Relaxed structures from a DFT study of Ge on Si's site at the C core of the basal 30° Shockley partial in SiC (P63mc)

They can include metastable forms and reference structures, such as a clean host or a free molecule. Learned potentials proposed many of the starting structures, and made any amorphous part.

The defect in the dipole's cell (C448GeSi447, charge +2), relaxed in r2SCAN:
896
Lattice="19.1785 -20.1684 -0.681 18.2296 20.1684 0.7312 0 0 12.3107" pbc="T T T"
C 20.709 -0.313 0.029
Si 17.152 0.311 0.042
Si 20.815 -2.203 0.145
C 15.407 -0.332 0.096
Si 11.869 0.26 0.062
C 17.268 -17.957 0.178
Si 20.835 -17.332 0.188
C 20.885 -15.442 0.244
C 20.898 -5.355 0.248
Si 19.104 -4.731 0.234
C 19.054 -2.835 0.166
C 24.431 -2.803 0.199
Si 15.495 -2.221 0.199
Si 26.203 -2.151 0.218
C 15.551 -15.434 0.276
Si 19.115 -14.808 0.254
C 19.14 -12.913 0.287
C 24.501 -12.927 0.312
Si 15.587 -12.285 0.322
Si 20.926 -12.29 0.289
C 15.593 -10.404 0.324
C 20.932 -10.398 0.302
Si 17.371 -9.772 0.302
Si 22.713 -9.766 0.324
C 17.363 -7.88 0.286
C 22.706 -7.862 0.32
Si 15.584 -7.262 0.301
Si 20.918 -7.247 0.287
C 15.566 -5.378 0.275
Si 13.784 -4.76 0.317
Si 24.47 -4.705 0.285
C 13.749 -2.871 0.284
Si 10.25 -2.323 0.348
C 13.805 -12.902 0.361
C 10.257 -10.391 0.429
C 26.288 -10.404 0.383
Si 12.037 -9.772 0.376
Si 28.07 -9.773 0.448
C 12.033 -7.893 0.358
Si 10.253 -7.286 0.42
Si 26.284 -7.221 0.393
C 10.249 -5.416 0.426
C 26.279 -5.303 0.363
C 28.066 -7.856 0.472
Si 8.478 -4.786 0.498
Si 29.895 -4.705 0.532
C 8.485 -2.908 0.539
C 31.671 -5.348 0.586
C 29.935 -2.797 0.583
Si 4.995 -2.221 0.65
Si 8.662 0.246 0.598
C 3.216 -2.844 0.662
Si 31.754 -2.194 0.671
C 5.066 -0.327 0.749
C 31.874 -0.295 0.811
Si 3.32 0.313 0.774
Si 35.42 0.322 0.82
Si 30.149 0.355 0.881
C 3.422 2.203 0.869
Si 7.049 2.787 0.936
Si 33.746 2.85 0.947
C 8.846 2.114 0.988
C 30.201 2.247 1.011
C 7.089 4.685 0.993
Si 5.303 5.337 0.961
Si 7.112 7.857 1.039
Si 28.486 2.984 1.14
Si 10.698 5.295 1.12
Si 32.023 5.382 1.062
C 10.69 7.212 1.122
C 28.49 4.83 1.163
Si 26.709 5.431 1.246
C 26.708 7.3 1.236
Si 12.472 7.853 1.204
Si 28.487 7.911 1.174
C 12.464 9.755 1.213
Si 24.925 10.402 1.231
C 24.928 12.28 1.226
Si 12.473 12.92 1.242
C 25.001 2.255 1.334
C 12.498 4.684 1.257
C 23.183 4.754 1.332
Si 16.077 5.35 1.329
C 16.053 7.247 1.284
C 21.384 7.266 1.314
Si 17.827 7.878 1.306
Si 23.151 7.902 1.289
C 17.818 9.767 1.292
C 23.149 9.778 1.269
Si 14.248 10.389 1.259
Si 19.595 10.401 1.293
C 14.252 12.292 1.277
C 19.602 12.294 1.299
Si 17.827 12.915 1.305
Si 23.157 12.91 1.271
C 17.85 14.806 1.334
C 23.172 14.792 1.301
Si 16.081 15.437 1.33
Si 21.408 15.432 1.335
C 14.343 2.188 1.425
C 19.71 2.216 1.441
Si 12.524 2.785 1.351
Si 17.917 2.838 1.435
Si 23.219 2.872 1.387
C 17.867 4.726 1.363
Si 21.4 5.377 1.35
C 16.127 17.335 1.385
Si 17.921 17.963 1.407
Si 25.07 0.361 1.472
C 17.996 19.859 1.483
C 18.07 -0.322 1.588
C 23.352 -0.298 1.556
Si 14.456 0.296 1.605
Si 19.811 0.322 1.553
C 19.928 -17.96 1.712
Si 18.169 -17.328 1.729
C 16.4 -2.848 1.738
C 21.733 -2.824 1.705
Si 18.153 -2.212 1.694
Si 23.499 -2.188 1.704
C 12.666 -0.355 1.702
C 18.214 -15.44 1.786
Si 16.45 -14.803 1.817
Si 21.793 -14.816 1.793
C 21.818 -12.916 1.826
Si 18.253 -12.289 1.831
Si 23.606 -12.296 1.849
C 18.26 -10.402 1.839
Si 20.039 -9.769 1.839
C 14.695 -7.882 1.848
C 20.032 -7.872 1.828
Si 18.248 -7.254 1.819
C 18.228 -5.365 1.785
C 23.582 -5.336 1.825
Si 16.443 -4.741 1.797
Si 21.781 -4.722 1.782
C 27.206 -2.72 1.825
Si 12.831 -2.238 1.812
C 16.47 -12.913 1.851
Si 12.926 -12.27 1.912
C 12.928 -10.398 1.906
C 23.609 -10.397 1.869
Si 14.704 -9.77 1.867
Si 25.393 -9.765 1.913
C 25.387 -7.85 1.921
Si 12.914 -7.267 1.885
Si 23.597 -7.236 1.864
C 12.895 -5.383 1.871
Si 11.114 -4.761 1.948
Si 27.191 -4.666 1.905
Si 9.364 -9.772 1.977
C 9.362 -7.9 1.965
Si 7.588 -7.275 2.025
Si 28.966 -7.231 2.028
C 7.597 -5.401 2.047
C 28.975 -5.319 2.041
C 11.07 -2.837 1.958
Si 5.837 -4.749 2.106
Si 32.583 -4.727 2.148
Si 7.663 -2.259 2.12
Si 29.051 -2.169 2.123
C 5.874 -2.856 2.163
C 32.63 -2.825 2.208
Si 2.346 -2.208 2.211
C 7.821 -0.368 2.199
Si 34.434 -2.203 2.252
C 2.413 -0.314 2.289
C 34.522 -0.307 2.347
Si 0.664 0.319 2.308
Si 6.022 0.287 2.277
C 29.279 -0.292 2.418
Si 32.776 0.332 2.375
Si 27.646 0.555 2.361
C 6.123 2.174 2.442
Si 4.343 2.819 2.425
C 32.848 2.22 2.48
Si 31.108 2.873 2.546
C 4.393 4.713 2.484
Si 9.78 2.726 2.618
C 9.792 4.645 2.623
C 31.126 4.753 2.607
Si 8.001 5.307 2.557
C 8.008 7.221 2.583
C 27.625 2.372 2.707
Si 29.376 5.428 2.69
C 29.376 7.297 2.705
Si 9.793 7.847 2.65
C 9.787 9.755 2.677
Si 11.569 10.39 2.742
Si 25.854 2.932 2.833
C 25.829 4.794 2.806
Si 13.395 5.329 2.798
C 13.376 7.232 2.758
C 24.043 7.283 2.826
Si 15.154 7.866 2.81
Si 20.492 7.888 2.85
Si 25.815 7.909 2.782
C 15.144 9.76 2.805
C 20.485 9.772 2.831
C 25.815 9.777 2.762
Si 16.925 10.395 2.828
Si 22.26 10.405 2.812
C 11.569 12.301 2.766
C 16.931 12.292 2.84
C 22.266 12.291 2.813
Si 15.153 12.914 2.826
Si 20.494 12.916 2.839
C 11.608 2.135 2.893
C 22.364 2.23 2.948
C 15.193 4.714 2.869
C 20.53 4.736 2.901
Si 18.744 5.363 2.895
Si 24.051 5.404 2.852
C 18.722 7.256 2.852
C 15.177 14.809 2.854
C 20.514 14.802 2.868
Si 18.748 15.436 2.883
C 18.79 17.331 2.938
C 26.078 -0.245 3.043
C 17.042 2.206 2.982
Si 15.239 2.824 2.952
Si 20.575 2.851 2.965
C 15.412 -0.336 3.136
C 20.718 -0.312 3.116
Si 17.155 0.31 3.097
Si 22.457 0.34 3.072
C 19.058 -2.834 3.247
Si 20.819 -2.202 3.225
C 17.269 -17.958 3.258
Si 20.836 -17.333 3.264
C 20.886 -15.443 3.321
Si 19.115 -14.809 3.331
C 15.565 -5.378 3.35
C 20.899 -5.353 3.328
Si 19.106 -4.73 3.313
C 13.748 -2.87 3.336
C 24.453 -2.788 3.273
Si 15.495 -2.224 3.263
Si 26.237 -2.135 3.295
Si 11.794 0.253 3.294
C 15.552 -15.434 3.355
C 13.806 -12.903 3.44
C 19.14 -12.914 3.365
C 24.499 -12.924 3.389
Si 15.588 -12.285 3.398
Si 20.926 -12.291 3.366
C 15.593 -10.404 3.399
C 20.932 -10.398 3.38
Si 17.37 -9.772 3.379
Si 22.714 -9.766 3.402
C 12.033 -7.895 3.435
C 17.363 -7.88 3.363
C 22.706 -7.863 3.398
Si 15.583 -7.262 3.378
Si 20.918 -7.247 3.365
C 26.283 -5.301 3.436
Si 13.784 -4.76 3.387
Si 24.479 -4.698 3.36
C 10.256 -10.392 3.508
C 26.288 -10.404 3.46
Si 12.037 -9.773 3.452
Si 28.071 -9.773 3.525
C 28.067 -7.856 3.549
Si 10.252 -7.286 3.488
Si 26.285 -7.22 3.468
C 10.248 -5.417 3.496
Si 8.476 -4.79 3.587
Si 29.896 -4.713 3.611
C 8.474 -2.917 3.648
Si 10.23 -2.317 3.602
C 31.672 -5.351 3.664
C 3.217 -2.844 3.733
C 29.938 -2.809 3.668
Si 4.998 -2.221 3.719
Si 31.756 -2.196 3.753
C 5.079 -0.327 3.792
Si 3.326 0.312 3.83
Si 8.593 0.262 3.843
C 31.877 -0.297 3.904
Si 35.423 0.321 3.903
Si 30.153 0.36 3.938
C 3.425 2.202 3.943
Si 7.035 2.802 4.02
Si 33.747 2.849 4.025
Si 5.3 5.342 4.039
C 8.812 2.138 4.084
C 30.219 2.242 4.092
C 7.082 4.695 4.073
Si 32.024 5.381 4.14
Si 7.111 7.857 4.116
C 10.219 -0.506 4.16
Si 28.507 2.95 4.205
C 28.488 4.804 4.247
Si 10.7 5.296 4.194
C 10.691 7.212 4.198
C 12.504 4.689 4.328
Si 26.711 5.423 4.323
C 26.709 7.294 4.315
Si 12.473 7.852 4.28
Si 28.487 7.91 4.254
C 12.464 9.755 4.29
C 23.149 9.777 4.346
Si 14.249 10.388 4.337
Si 24.925 10.403 4.308
C 24.928 12.282 4.302
Si 12.474 12.918 4.319
Si 23.157 12.911 4.347
C 25.006 2.27 4.407
Si 12.538 2.796 4.422
C 17.866 4.725 4.441
C 23.184 4.756 4.409
Si 16.075 5.349 4.407
Si 21.401 5.378 4.427
C 16.053 7.246 4.361
C 21.385 7.266 4.391
Si 17.827 7.877 4.383
Si 23.152 7.901 4.366
C 17.817 9.766 4.37
Si 19.595 10.401 4.371
C 14.253 12.291 4.355
C 19.602 12.293 4.377
Si 17.827 12.915 4.383
C 17.85 14.805 4.412
C 23.173 14.793 4.374
Si 16.081 15.436 4.408
Si 21.409 15.432 4.41
Si 25.116 0.396 4.525
C 14.36 2.191 4.496
C 19.709 2.215 4.518
Si 17.915 2.837 4.512
Si 23.218 2.876 4.462
C 16.128 17.334 4.466
Si 17.922 17.963 4.487
C 23.398 -0.292 4.633
Si 19.805 0.321 4.63
C 17.998 19.858 4.567
C 12.853 -0.369 4.742
C 18.054 -0.32 4.664
Si 14.541 0.297 4.663
C 19.932 -17.961 4.79
Si 18.171 -17.329 4.807
C 16.39 -2.844 4.815
C 21.745 -2.818 4.782
Si 18.148 -2.21 4.771
Si 23.515 -2.186 4.779
C 18.215 -15.44 4.864
Si 16.45 -14.802 4.895
Si 21.79 -14.812 4.871
C 16.47 -12.912 4.929
C 21.816 -12.914 4.903
Si 18.254 -12.289 4.909
Si 23.606 -12.296 4.927
C 18.259 -10.402 4.917
C 23.61 -10.397 4.947
Si 14.708 -9.776 4.944
Si 20.039 -9.769 4.916
C 14.706 -7.895 4.926
C 20.031 -7.872 4.905
Si 18.246 -7.253 4.897
Si 23.598 -7.235 4.939
C 12.928 -5.421 4.946
C 18.225 -5.364 4.863
C 23.586 -5.333 4.9
Si 16.438 -4.739 4.874
Si 21.785 -4.719 4.858
C 27.199 -2.733 4.908
Si 12.877 -2.263 4.882
Si 12.925 -12.272 4.99
C 12.927 -10.399 4.984
Si 25.393 -9.765 4.99
C 9.364 -7.891 5.043
C 25.388 -7.849 4.997
Si 12.93 -7.287 4.962
Si 11.155 -4.837 5.021
Si 27.188 -4.675 4.983
C 11.17 -3.008 5.026
Si 9.365 -9.768 5.055
Si 7.587 -7.276 5.103
Si 28.966 -7.234 5.106
C 7.589 -5.405 5.127
C 28.973 -5.322 5.12
Si 5.828 -4.755 5.184
Si 32.583 -4.728 5.226
C 5.842 -2.869 5.242
Si 7.602 -2.25 5.201
Si 29.028 -2.186 5.187
C 32.63 -2.827 5.289
Si 2.354 -2.209 5.289
Si 34.434 -2.204 5.331
C 7.614 -0.357 5.298
C 2.434 -0.314 5.365
C 29.18 -0.278 5.427
C 34.52 -0.308 5.43
Si 0.674 0.318 5.386
Si 5.928 0.303 5.367
Si 32.776 0.332 5.451
C 6.099 2.189 5.522
Si 4.333 2.831 5.505
C 32.851 2.219 5.561
Si 31.115 2.875 5.623
C 4.387 4.72 5.562
Si 8.002 5.309 5.633
Si 27.621 0.54 5.745
Si 9.8 2.74 5.684
C 9.797 4.654 5.7
C 31.127 4.752 5.686
C 8.008 7.222 5.66
Si 9.793 7.847 5.728
C 27.603 2.336 5.775
Si 29.375 5.419 5.766
C 13.375 7.233 5.836
C 29.375 7.289 5.783
C 9.787 9.755 5.754
C 25.816 9.778 5.839
Si 11.57 10.389 5.82
C 11.569 12.3 5.844
C 10.246 -0.513 5.901
Si 25.829 2.937 5.918
C 15.191 4.714 5.949
C 25.828 4.792 5.886
Si 13.394 5.33 5.877
Si 24.048 5.405 5.931
C 18.722 7.256 5.93
C 24.044 7.283 5.904
Si 15.154 7.866 5.888
Si 20.492 7.888 5.927
Si 25.817 7.909 5.859
C 15.143 9.76 5.882
C 20.486 9.772 5.909
Si 16.925 10.395 5.906
Si 22.261 10.406 5.889
C 16.93 12.292 5.917
C 22.267 12.293 5.89
Si 15.153 12.913 5.903
Si 20.495 12.917 5.916
C 15.176 14.808 5.932
C 20.516 14.803 5.945
C 11.641 2.155 5.951
C 22.366 2.231 6.023
Si 15.236 2.824 6.032
Si 20.575 2.851 6.041
C 20.53 4.737 5.978
Si 18.744 5.363 5.972
Si 18.749 15.436 5.961
C 18.795 17.331 6.016
Si 22.468 0.341 6.145
C 17.039 2.206 6.063
C 15.408 -0.331 6.24
C 20.725 -0.311 6.185
C 26.067 -0.263 6.167
Si 11.875 0.263 6.186
Si 17.152 0.312 6.191
C 17.269 -17.957 6.337
Si 20.836 -17.332 6.344
C 19.06 -2.833 6.321
Si 20.822 -2.201 6.3
C 15.552 -15.434 6.433
C 20.886 -15.442 6.399
Si 19.116 -14.808 6.409
C 19.14 -12.913 6.443
Si 20.926 -12.29 6.444
C 17.363 -7.88 6.442
Si 20.918 -7.246 6.442
C 15.565 -5.378 6.43
C 20.9 -5.352 6.403
Si 19.106 -4.73 6.389
Si 24.476 -4.703 6.44
C 13.749 -2.871 6.428
C 24.451 -2.792 6.356
Si 15.496 -2.221 6.351
Si 26.235 -2.169 6.39
C 13.806 -12.904 6.517
C 24.501 -12.927 6.467
Si 15.588 -12.285 6.477
C 15.592 -10.404 6.48
C 20.932 -10.398 6.457
C 26.287 -10.403 6.538
Si 12.037 -9.773 6.532
Si 17.37 -9.772 6.457
Si 22.714 -9.765 6.479
C 12.033 -7.894 6.513
C 22.707 -7.861 6.474
Si 15.583 -7.262 6.456
Si 26.284 -7.223 6.546
C 26.282 -5.305 6.516
Si 13.784 -4.76 6.467
Si 10.25 -2.315 6.497
C 10.256 -10.392 6.584
Si 28.071 -9.773 6.603
C 28.067 -7.857 6.628
Si 10.253 -7.283 6.575
C 10.25 -5.413 6.58
C 31.668 -5.348 6.742
Si 8.479 -4.784 6.653
Si 29.891 -4.71 6.687
C 8.487 -2.906 6.693
C 29.925 -2.796 6.739
Si 8.668 0.25 6.749
C 3.217 -2.844 6.817
Si 4.997 -2.221 6.804
Si 31.747 -2.199 6.827
C 5.071 -0.327 6.903
Si 3.324 0.312 6.928
C 31.844 -0.297 6.967
Si 35.421 0.322 6.98
Si 30.129 0.376 7.021
C 3.423 2.202 7.024
C 8.846 2.118 7.143
Si 7.049 2.788 7.09
Si 33.747 2.85 7.105
C 7.088 4.686 7.149
Si 5.303 5.337 7.116
C 30.208 2.246 7.166
Si 32.024 5.381 7.218
Si 7.111 7.859 7.193
Si 28.5 2.946 7.301
C 28.478 4.795 7.321
Si 10.697 5.3 7.274
C 10.69 7.215 7.277
Si 28.486 7.909 7.33
C 12.5 4.694 7.408
Si 26.705 5.423 7.405
C 16.053 7.247 7.439
C 26.709 7.293 7.393
Si 12.473 7.853 7.359
Si 23.151 7.901 7.444
C 12.464 9.755 7.368
C 17.817 9.767 7.448
C 23.149 9.777 7.424
Si 14.248 10.389 7.414
Si 19.595 10.401 7.449
Si 24.924 10.402 7.385
C 14.251 12.293 7.433
C 24.927 12.28 7.38
Si 12.472 12.919 7.397
Si 23.157 12.91 7.426
C 24.999 2.267 7.491
Si 12.527 2.8 7.498
Si 23.209 2.877 7.543
C 17.867 4.727 7.518
C 23.182 4.756 7.487
Si 16.076 5.351 7.485
Si 21.398 5.379 7.505
C 21.384 7.266 7.469
Si 17.827 7.878 7.461
C 19.602 12.293 7.454
Si 17.827 12.915 7.461
C 17.85 14.806 7.49
C 23.172 14.792 7.456
Si 16.081 15.436 7.486
Si 21.409 15.432 7.49
C 16.127 17.334 7.544
Si 25.093 0.394 7.644
C 14.343 2.192 7.579
C 19.71 2.216 7.594
Si 17.916 2.839 7.589
Si 17.922 17.963 7.564
C 17.997 19.859 7.642
C 18.066 -0.321 7.739
C 23.382 -0.294 7.712
Si 14.467 0.299 7.748
Si 19.809 0.322 7.704
Si 18.152 -2.21 7.848
C 12.701 -0.371 7.791
C 19.929 -17.959 7.868
Si 18.17 -17.327 7.885
C 18.215 -15.439 7.942
Si 21.793 -14.815 7.948
C 18.228 -5.365 7.939
Si 21.783 -4.72 7.936
C 16.398 -2.846 7.891
C 21.741 -2.819 7.86
Si 23.508 -2.188 7.861
Si 16.451 -14.802 7.972
C 16.471 -12.912 8.006
C 21.818 -12.916 7.981
Si 18.254 -12.289 7.987
Si 23.606 -12.296 8.004
C 18.26 -10.402 7.994
C 23.609 -10.397 8.024
Si 14.703 -9.77 8.022
Si 20.039 -9.769 7.993
C 14.694 -7.882 8.004
C 20.032 -7.872 7.982
Si 12.913 -7.265 8.04
Si 18.248 -7.253 7.974
Si 23.597 -7.236 8.018
C 12.895 -5.38 8.024
C 23.584 -5.334 7.979
Si 16.442 -4.74 7.951
C 27.192 -2.741 7.993
Si 12.834 -2.242 7.956
Si 12.925 -12.273 8.067
C 12.926 -10.4 8.061
Si 9.363 -9.772 8.132
Si 25.393 -9.765 8.068
C 9.361 -7.899 8.119
C 25.388 -7.85 8.075
Si 11.114 -4.756 8.103
Si 27.185 -4.681 8.065
C 11.068 -2.827 8.114
Si 7.588 -7.275 8.178
Si 28.966 -7.233 8.184
C 7.596 -5.403 8.201
C 28.972 -5.319 8.198
Si 5.837 -4.749 8.26
Si 32.58 -4.725 8.304
C 5.874 -2.856 8.318
Si 7.665 -2.261 8.275
Si 29.017 -2.187 8.27
C 32.623 -2.822 8.365
Si 2.347 -2.209 8.366
Si 34.43 -2.203 8.407
C 7.827 -0.368 8.354
C 2.416 -0.314 8.444
Si 6.024 0.287 8.432
C 29.15 -0.273 8.503
C 34.506 -0.306 8.503
Si 0.666 0.319 8.463
Si 32.756 0.335 8.53
C 6.124 2.175 8.597
C 32.843 2.22 8.637
Si 4.344 2.819 8.581
C 4.393 4.713 8.639
Si 31.106 2.875 8.71
Si 7.997 5.314 8.712
C 8.006 7.225 8.738
Si 9.772 2.744 8.77
C 9.786 4.658 8.778
C 31.124 4.752 8.762
Si 29.371 5.418 8.847
Si 9.792 7.848 8.806
C 9.787 9.756 8.832
Si 27.604 0.542 8.912
C 27.592 2.337 8.865
C 13.376 7.234 8.914
C 29.374 7.289 8.856
Si 25.815 7.909 8.937
C 25.815 9.777 8.916
Si 11.569 10.39 8.898
C 11.568 12.301 8.922
C 11.601 2.208 9.04
Si 25.819 2.937 9.009
C 15.192 4.715 9.024
C 25.824 4.793 8.966
Si 13.395 5.333 8.954
Si 18.742 5.363 9.05
Si 24.045 5.406 9.011
C 18.721 7.256 9.008
C 24.042 7.284 8.982
Si 15.154 7.867 8.966
Si 20.491 7.888 9.005
C 15.143 9.761 8.96
C 20.485 9.772 8.986
Si 16.925 10.395 8.983
Si 22.26 10.405 8.967
C 16.93 12.293 8.995
C 22.266 12.291 8.967
Si 15.152 12.914 8.981
Si 20.494 12.916 8.994
C 15.174 14.809 9.009
C 20.515 14.802 9.023
Si 18.748 15.436 9.038
C 17.04 2.206 9.137
C 22.358 2.231 9.101
Si 15.238 2.824 9.108
Si 20.571 2.851 9.119
C 20.528 4.737 9.056
C 18.792 17.33 9.093
C 26.039 -0.267 9.24
Si 22.447 0.339 9.225
C 15.406 -0.334 9.292
C 20.709 -0.312 9.26
Si 17.151 0.311 9.252
C 17.267 -17.956 9.412
Si 20.837 -17.333 9.42
C 19.055 -2.834 9.4
C 24.445 -2.794 9.435
Si 15.493 -2.222 9.417
Si 20.815 -2.202 9.378
Ge 11.773 0.254 9.438
C 15.551 -15.433 9.509
C 20.887 -15.442 9.476
Si 19.116 -14.808 9.486
C 19.14 -12.913 9.52
C 24.499 -12.924 9.545
Si 20.926 -12.29 9.521
C 20.932 -10.398 9.535
Si 17.37 -9.771 9.534
C 17.363 -7.879 9.517
Si 15.583 -7.261 9.533
Si 20.918 -7.247 9.52
C 15.565 -5.377 9.504
C 20.898 -5.354 9.481
Si 13.784 -4.758 9.541
Si 19.104 -4.73 9.468
Si 24.474 -4.704 9.519
C 13.745 -2.867 9.489
Si 26.225 -2.167 9.474
C 13.805 -12.903 9.594
Si 15.588 -12.285 9.553
C 15.592 -10.404 9.554
C 26.287 -10.403 9.617
Si 12.037 -9.772 9.607
Si 22.714 -9.766 9.556
C 12.033 -7.893 9.59
C 22.706 -7.863 9.552
Si 10.253 -7.286 9.643
Si 26.283 -7.224 9.626
C 26.279 -5.307 9.596
C 10.256 -10.391 9.661
Si 28.07 -9.773 9.681
C 28.066 -7.856 9.705
C 10.247 -5.417 9.65
Si 8.472 -4.795 9.742
C 31.667 -5.345 9.82
Si 29.889 -4.703 9.768
C 8.467 -2.927 9.804
C 29.919 -2.787 9.821
Si 10.22 -2.33 9.767
C 3.217 -2.844 9.889
Si 4.998 -2.221 9.874
Si 31.74 -2.194 9.907
C 5.079 -0.327 9.946
C 31.828 -0.292 10.047
Si 3.327 0.312 9.985
Si 8.577 0.263 10.005
Si 35.419 0.323 10.055
Si 30.101 0.38 10.142
C 3.426 2.202 10.098
C 8.812 2.139 10.238
C 30.196 2.253 10.247
Si 7.035 2.803 10.176
Si 33.745 2.851 10.181
C 7.081 4.696 10.228
Si 5.299 5.342 10.195
Si 32.023 5.382 10.296
Si 7.11 7.858 10.272
C 10.166 -0.544 10.373
Si 28.479 2.952 10.403
C 28.479 4.805 10.397
Si 10.699 5.3 10.351
C 10.69 7.215 10.354
Si 12.473 7.853 10.437
Si 28.485 7.911 10.406
C 12.464 9.755 10.446
C 12.506 4.699 10.488
Si 26.705 5.427 10.485
C 16.052 7.246 10.517
C 21.383 7.267 10.546
C 26.708 7.297 10.47
Si 17.826 7.878 10.539
Si 23.15 7.903 10.522
C 17.817 9.767 10.525
C 23.149 9.778 10.501
Si 14.248 10.39 10.492
Si 19.595 10.401 10.527
Si 24.925 10.403 10.463
C 14.251 12.294 10.51
C 19.602 12.293 10.532
C 24.928 12.282 10.457
Si 12.471 12.921 10.475
Si 17.827 12.915 10.539
Si 23.157 12.911 10.501
C 23.173 14.792 10.529
C 24.988 2.26 10.569
Si 12.537 2.809 10.58
Si 23.209 2.875 10.621
C 17.865 4.725 10.597
C 23.18 4.756 10.565
Si 16.074 5.349 10.563
Si 21.398 5.379 10.583
C 17.85 14.806 10.567
Si 16.081 15.437 10.563
Si 21.409 15.432 10.565
C 16.127 17.335 10.619
Si 17.921 17.963 10.641
Si 25.069 0.374 10.724
C 14.356 2.19 10.651
C 19.707 2.215 10.673
Si 17.913 2.836 10.668
C 17.995 19.859 10.719
C 18.048 -0.321 10.819
C 23.35 -0.294 10.773
Si 14.543 0.296 10.829
Si 19.799 0.321 10.783
C 19.931 -17.96 10.944
C 21.733 -2.823 10.936
Si 18.144 -2.21 10.926
Si 23.496 -2.185 10.937
Si 18.17 -17.328 10.961
C 18.215 -15.44 11.019
Si 16.45 -14.802 11.05
Si 21.79 -14.811 11.027
C 18.224 -5.364 11.017
Si 16.437 -4.739 11.03
Si 21.781 -4.722 11.014
C 16.386 -2.843 10.97
Si 12.879 -2.273 11.048
C 12.871 -0.39 10.958
C 16.47 -12.911 11.084
C 21.816 -12.914 11.059
Si 12.926 -12.269 11.144
Si 18.253 -12.289 11.064
Si 23.606 -12.296 11.083
C 12.928 -10.396 11.139
C 18.259 -10.401 11.072
C 23.609 -10.397 11.102
Si 14.709 -9.775 11.099
Si 20.039 -9.769 11.071
Si 25.393 -9.765 11.147
C 14.707 -7.894 11.081
C 20.03 -7.872 11.06
Si 12.931 -7.286 11.118
Si 18.246 -7.253 11.052
Si 23.596 -7.237 11.096
C 12.93 -5.421 11.103
C 23.582 -5.338 11.056
Si 27.186 -4.675 11.143
C 27.191 -2.739 11.069
Si 9.365 -9.768 11.21
C 9.365 -7.892 11.198
C 25.387 -7.85 11.154
Si 11.154 -4.842 11.178
C 11.17 -3.015 11.186
Si 7.587 -7.277 11.259
Si 28.966 -7.232 11.261
C 7.588 -5.408 11.284
C 28.972 -5.319 11.276
Si 5.827 -4.756 11.339
Si 32.582 -4.725 11.38
C 5.84 -2.87 11.399
C 32.627 -2.823 11.437
Si 7.599 -2.252 11.357
Si 2.353 -2.209 11.444
Si 29.015 -2.159 11.362
Si 34.431 -2.202 11.482
C 7.603 -0.358 11.46
C 2.433 -0.313 11.519
Si 0.673 0.318 11.539
Si 5.921 0.304 11.526
C 29.141 -0.257 11.628
C 34.513 -0.305 11.574
Si 32.767 0.336 11.603
C 6.098 2.189 11.678
C 32.844 2.222 11.711
Si 4.332 2.832 11.661
C 4.386 4.721 11.717
Si 9.799 2.738 11.841
Si 31.104 2.876 11.787
C 31.125 4.755 11.839
Si 8.002 5.309 11.789
C 8.008 7.222 11.816
C 27.585 2.376 11.937
C 9.797 4.652 11.855
Si 29.374 5.429 11.92
C 29.376 7.297 11.932
Si 9.793 7.847 11.884
C 9.787 9.755 11.91
C 25.819 4.801 12.042
Si 13.394 5.33 12.037
C 13.375 7.233 11.994
Si 15.154 7.867 12.044
Si 25.814 7.912 12.015
C 15.143 9.761 12.038
C 25.816 9.781 11.994
Si 11.569 10.39 11.975
Si 22.261 10.406 12.045
C 11.568 12.301 12
C 22.268 12.293 12.045
C 10.239 -0.522 12.065
C 11.638 2.151 12.107
Si 25.829 2.941 12.073
C 15.191 4.713 12.105
C 20.529 4.737 12.134
Si 18.743 5.363 12.127
Si 24.045 5.409 12.088
C 18.722 7.256 12.085
C 24.041 7.287 12.059
Si 20.491 7.888 12.083
C 20.486 9.772 12.064
Si 16.925 10.395 12.061
C 16.93 12.292 12.072
Si 15.152 12.914 12.059
Si 20.495 12.917 12.071
C 15.175 14.809 12.086
C 20.516 14.803 12.1
Si 18.749 15.437 12.115
C 25.946 -0.286 12.245
C 17.039 2.206 12.22
C 22.36 2.23 12.181
Si 15.234 2.823 12.189
Si 20.573 2.85 12.198
C 18.794 17.332 12.17
Si 22.447 0.337 12.298
Si 27.581 0.559 12.293
